Simulation summary

crystal, space group, system, functional, remark, result
zinc-blende boron arsenide, -, "Fe on the B site (FeB), lowest formation energy configuration for each q", DD-r2SCAN, not checked against measurements, "relaxation volume (charge state -1, electron reservoir at the VBM) 14.9 Å^3; charge-state -1 relaxation volume, Fermi level pinned to the conduction band edge 15.9 Å^3; lower bound over defect orientations of the formation energy change per unit tensile biaxial strain in the (001) plane, charge -1, Fermi level at VBM -219 meV/%; maximum dE_f/dε over defect orientations for biaxial tensile strain in the (001) plane, q = -1, EF at the VBM -183 meV/%; rate of change of the formation energy with uniaxial-stress tensile strain along [110], q = -1, Fermi energy at the valence band edge, lowest value over orientations -108 meV/%; upper limit over orientations of the formation energy vs. tensile strain slope, uniaxial stress along [110], charge -1, Fermi energy at the valence band edge -90 meV/%"
monoclinic zirconia, -, "C-Mg pair (CO–MgZr), lowest formation energy configuration for each q", HSE06, not checked against measurements, defect relaxation volume for q = 0 0.6 Å^3
Mo₃Al, Pm-3n, "P diffusing interstitially, highest saddle point for 3D diffusion, P coordinated by 6 Mo and 1 Al, host Mo displaced from lattice sites", r²SCAN, "rough, from a coarse k-mesh", defect relaxation volume 19.7 Å^3
alpha-alumina, -, "N-Si pair (NO–SiAl), lowest formation energy configuration for each q", DD-r2SCAN, not checked against measurements, "relaxation volume (charge state -2, electron reservoir at the VBM) 12.1 Å^3; charge-state -2 relaxation volume, Fermi level pinned to the conduction band edge -4.0 Å^3; sensitivity of the defect formation energy to biaxial tensile strain in the (001) plane, charge state -2, electron chemical potential at the VBM -557 meV/%; rate of change of the formation energy with uniaxial-stress tensile strain along [100], q = -2, Fermi energy at the valence band edge, lowest value over orientations -207 meV/%; upper limit over orientations of the formation energy vs. tensile strain slope, uniaxial stress along [100], charge -2, Fermi energy at the valence band edge -184 meV/%"
tungsten, Im-3m, "Ga-vacancy pair (GaW–VW), at the energy minimum of the migration path", r²SCAN, the same calculation in PBEsol missed its lab check, defect relaxation volume -6.7 Å^3
monoclinic HfO2, P21/c, "La on Hf's site next to Ta on Hf's site, in its lowest form at each charge", r²SCAN, not checked against measurements, "defect relaxation volume for q = 0 10.3 Å^3; strain derivative of the formation energy in charge state 0 under tensile biaxial strain in the (001) plane -195 meV/%; slope of defect formation energy vs. axial tensile strain, uniaxial stress in the [100] direction, q = 0 -65 meV/%"
4H-SiC, P63mc, "N on C's site next to N on C's site, in its lowest form at each charge", DD-r2SCAN, not checked against measurements, "defect relaxation volume for q = 0 -0.8 Å^3; strain derivative of the formation energy in charge state 0 under tensile biaxial strain in the (001) plane -62 meV/%; minimum ∂E_form/∂ε over orientations, uniaxial tension along [100] with lateral relaxation, charge state 0 -63 meV/%; strain sensitivity of the defect formation energy under [100] uniaxial tensile stress, signed maximum over orientations (q = 0) 52 meV/%"
monoclinic gallium oxide, -, "S-vacancy pair (SO–VO), at the energy minimum of the migration path", DD-r2SCAN, a rival form or path lies close; not checked against measurements, defect relaxation volume for q = 0 6.8 Å^3
2H-aluminum nitride, -, "Mg-Zn pair (MgAl–ZnAl), lowest formation energy configuration for each q", DD-r2SCAN, the spin is unsure; not checked against measurements, "relaxation volume (charge state +1, electron reservoir at the VBM) 9.9 Å^3; charge-state +1 relaxation volume, Fermi level pinned to the conduction band edge 16.9 Å^3; sensitivity of the defect formation energy to biaxial tensile strain in the (001) plane, charge state +1, electron chemical potential at the VBM -189 meV/%; rate of change of the formation energy with uniaxial-stress tensile strain along [100], q = +1, Fermi energy at the valence band edge, lowest value over orientations -81 meV/%; upper limit over orientations of the formation energy vs. tensile strain slope, uniaxial stress along [100], charge +1, Fermi energy at the valence band edge -40 meV/%"
alpha-quartz silica, P3₂21, "Ga-Mg pair (GaSi–MgSi), lowest formation energy configuration for each q", DD-r2SCAN, the pair may not be bound; not checked against measurements, "relaxation volume (charge state -2, electron reservoir at the VBM) 24.4 Å^3; charge-state -2 relaxation volume, Fermi level pinned to the conduction band edge -16.9 Å^3"
rhombohedral lanthanum aluminate, R-3c, "Mn on the Al site (MnAl), lowest formation energy configuration for each q", r²SCAN, "rough, as the host's stress is far from linear; not checked against measurements", defect relaxation volume for q = 0 6.2 Å^3
bixbyite In2O3, Ia-3, "Ga on In's site next to Si on In's site, in its lowest form at each charge", r²SCAN, not checked against measurements, "relaxation volume (charge state +1, electron reservoir at the VBM) -17.2 Å^3; charge-state +1 relaxation volume, Fermi level pinned to the conduction band edge -11.8 Å^3; lower bound over defect orientations of the formation energy change per unit tensile biaxial strain in the (001) plane, charge +1, Fermi level at VBM 107 meV/%; maximum dE_f/dε over defect orientations for biaxial tensile strain in the (001) plane, q = +1, EF at the VBM 230 meV/%; rate of change of the formation energy with uniaxial-stress tensile strain along [110], q = +1, Fermi energy at the valence band edge, lowest value over orientations -32 meV/%; upper limit over orientations of the formation energy vs. tensile strain slope, uniaxial stress along [110], charge +1, Fermi energy at the valence band edge 105 meV/%"
hexagonal lanthanum oxide, P-3m1, "F-Ge pair (FO–GeLa), lowest formation energy configuration for each q", HSE06, not checked against measurements, "defect relaxation volume for q = 0 5.3 Å^3; strain derivative of the formation energy in charge state 0 under tensile biaxial strain in the (001) plane 14 meV/%; minimum ∂E_form/∂ε over orientations, uniaxial tension along [100] with lateral relaxation, charge state 0 -9 meV/%; strain sensitivity of the defect formation energy under [100] uniaxial tensile stress, signed maximum over orientations (q = 0) 12 meV/%"
wurtzite gallium nitride, -, "Be-vacancy pair (BeGa–VGa), lowest formation energy configuration for each q", r²SCAN, the pair may not be bound; not checked against measurements, "relaxation volume (charge state -3, electron reservoir at the VBM) -3.0 Å^3; charge-state -3 relaxation volume, Fermi level pinned to the conduction band edge -20.2 Å^3; sensitivity of the defect formation energy to biaxial tensile strain in the (001) plane, charge state -3, electron chemical potential at the VBM 130 meV/%; rate of change of the formation energy with uniaxial-stress tensile strain along [100], q = -3, Fermi energy at the valence band edge, lowest value over orientations 34 meV/%; upper limit over orientations of the formation energy vs. tensile strain slope, uniaxial stress along [100], charge -3, Fermi energy at the valence band edge 57 meV/%"
anatase TiO2, I41/amd, "interstitial He, in the lowest form on its migration path", r²SCAN, not checked against measurements, defect relaxation volume for q = 0 2.5 Å^3
diamond-cubic germanium, -, "As-vacancy pair (AsGe–VGe), lowest formation energy configuration for each q", HSE06, -, "defect relaxation volume for q = 0 -16.9 Å^3; minimum dE_f/dε over defect orientations for biaxial tensile strain in the (001) plane, charge state 0 65 meV/%; largest (most positive or least negative) strain derivative of the formation energy among defect orientations, (001) biaxial tension, q = 0 168 meV/%; minimum ∂E_form/∂ε over orientations, uniaxial tension along [110] with lateral relaxation, charge state 0 -1 meV/%; strain sensitivity of the defect formation energy under [110] uniaxial tensile stress, signed maximum over orientations (q = 0) 165 meV/%"
BN, F-43m, "Mg on B's site next to a vacancy of B, in the lowest form on its migration path", r²SCAN, the pair may not be bound; not checked against measurements, "relaxation volume (charge state -4, electron reservoir at the VBM) 14.8 Å^3; charge-state -4 relaxation volume, Fermi level pinned to the conduction band edge 12.7 Å^3"
dinickel silicide, Pnma, "Br diffusing interstitially, kick-out ground state (Br substituting for Si, the Si ejected), highest-energy transition state for diffusion along [010], 7 Ni and 2 Si neighbours of Br, both Ni and Si atoms pushed off their sites", r²SCAN, "rough, from a coarse k-mesh", defect relaxation volume 30.0 Å^3
cubic Y2O3, Ia-3, "Ge on Y's site next to interstitial O, in its lowest form at each charge", r²SCAN, not checked against measurements, "relaxation volume (charge state +1, electron reservoir at the VBM) -5.4 Å^3; charge-state +1 relaxation volume, Fermi level pinned to the conduction band edge -1.0 Å^3; lower bound over defect orientations of the formation energy change per unit tensile biaxial strain in the (001) plane, charge +1, Fermi level at VBM 24 meV/%; maximum dE_f/dε over defect orientations for biaxial tensile strain in the (001) plane, q = +1, EF at the VBM 64 meV/%; rate of change of the formation energy with uniaxial-stress tensile strain along [110], q = +1, Fermi energy at the valence band edge, lowest value over orientations -20 meV/%; upper limit over orientations of the formation energy vs. tensile strain slope, uniaxial stress along [110], charge +1, Fermi energy at the valence band edge 48 meV/%"
rutile SnO2, P42/mnm, "Hf on Sn's site next to a vacancy of Sn, in the lowest form on its migration path", GGA-PBEsol, depends on the cell's size; not checked against measurements, "relaxation volume (charge state -4, electron reservoir at the VBM) 13.2 Å^3; charge-state -4 relaxation volume, Fermi level pinned to the conduction band edge -21.1 Å^3"
ZB indium phosphide, -, "Cd-vacancy pair (CdIn–VP), lowest formation energy configuration for each q", DD-r2SCAN, -, "defect relaxation volume for q = 0 -10.9 Å^3; minimum dE_f/dε over defect orientations for biaxial tensile strain in the (001) plane, charge state 0 24 meV/%; largest (most positive or least negative) strain derivative of the formation energy among defect orientations, (001) biaxial tension, q = 0 85 meV/%; minimum ∂E_form/∂ε over orientations, uniaxial tension along [110] with lateral relaxation, charge state 0 6 meV/%; strain sensitivity of the defect formation energy under [110] uniaxial tensile stress, signed maximum over orientations (q = 0) 78 meV/%"
diamond cubic silicon, -, "Sb-N pair (Sb_Si–Nᵢ), lowest formation energy configuration for each q", DD-r2SCAN, -, "relaxation volume (charge state +2, electron reservoir at the VBM) 18.7 Å^3; charge-state +2 relaxation volume, Fermi level pinned to the conduction band edge 13.3 Å^3; lower bound over defect orientations of the formation energy change per unit tensile biaxial strain in the (001) plane, charge +2, Fermi level at VBM -230 meV/%; maximum dE_f/dε over defect orientations for biaxial tensile strain in the (001) plane, q = +2, EF at the VBM 20 meV/%; rate of change of the formation energy with uniaxial-stress tensile strain along [110], q = +2, Fermi energy at the valence band edge, lowest value over orientations -117 meV/%; upper limit over orientations of the formation energy vs. tensile strain slope, uniaxial stress along [110], charge +2, Fermi energy at the valence band edge 79 meV/%"
platinum silicide, Pnma, N at a vacancy of Pt near Pt on Si's site, GGA-PBEsol, "the crystal distorts easily, so it may depend on the cell; may depend on the cell's size", relaxation volume in a 192-site supercell -0.7 Å^3; d_min(defect–Si) 1.71 Å; Bader charge on the N point-defect atom -2.25 e
cobalt disilicide, Fm-3m, "added Cl atom, kick-out configuration on an Co site", r²SCAN, probably only metastable against splitting into two defects, relaxation volume in a 192-site supercell 19.0 Å^3; d_min(defect–Si) 2.46 Å; Bader charge on the Cl point-defect atom -0.92 e